According to DFT (r2SCAN), Sn3NiCo2(0001) surface (space group P6/mmm) (remark: on the Ni3Sn side of (0001), nearest to Ni) has a barrier to splitting adsorbed H2S in r2SCAN of 0.12 eV and a transition-state energy for splitting H2S in r2SCAN of -0.08 eV.

At the DFT (r2SCAN) level, Ni3Sb(111) surface (space group Pm-3m) (remark: on (111), nearest to Ni) shows a barrier to splitting adsorbed H2S in r2SCAN of 0.07 eV, a transition-state energy for splitting H2S in r2SCAN of -0.24 eV and an energy of H2S's fragments side by side in r2SCAN of -1.47 eV.

According to DFT (r2SCAN), CrB-type nickel monoboride(111) surface (remark: on (111), S next to B and Ni, H to Ni) has a barrier to splitting adsorbed H2S in r2SCAN of 0.46 eV and a transition-state energy for splitting H2S in r2SCAN of -0.02 eV.